With r2SCAN on r2SCAN+rVV10 geometries, we obtain for a surface Y atom (bonded to 5 O, and to S of the adsorbate; 1.5 Å below the adsorbate-free surface's top heavy atom) beside reacted EtSH (split into C2H5S (on Y) and H (on O)) on hydroxylated bixbyite Y₂O₃(111) surface with 3.1 bridging OH groups per nm² (at a coverage of 0.52/nm²) (remark: other products may be lower) an atoms-in-molecules (AIM) charge on Y in the ground state of 2.19 e and a q_Bader(Y) with the core hole (hole charge included) of 2.47 e.